When the complex formed by a substitutional Ca impurity at the Al site and a substitutional C impurity at the Al site in sapphire (aluminium oxide) (charge +1, spin 1/2, about C1 symmetry, nucleus: Al with 6 O at 1.83 to 1.97 Å, 1.83 Å from the atom with the most spin) is calculated with hybrid DFT (HSE06) (remark: a lower, rearranged state exists; the isotropic part lacks core polarization), the aluminum-27 A-tensor principal value closest to zero is -24.6 MHz, the intermediate-magnitude principal value of the ²⁷Al hyperfine tensor is -27.2 MHz and the aluminum-27 A-tensor principal value with the largest magnitude is -27.5 MHz.

We ran hybrid DFT (HSE06) on the complex formed by an interstitial H atom and a substitutional Zr impurity at the Al site in AlN (aluminium nitride) (charge -1, spin 1/2, about Cs symmetry, nucleus: Al with 4 N at 1.85 to 1.91 Å, 3.06 Å from the atom with the most spin) (remark: the isotropic part lacks core polarization) and found that its aluminum-27 A-tensor principal value closest to zero is 26.1 MHz, its intermediate-magnitude principal value of the ²⁷Al hyperfine tensor is 26.8 MHz and its aluminum-27 A-tensor principal value with the largest magnitude is 27.9 MHz.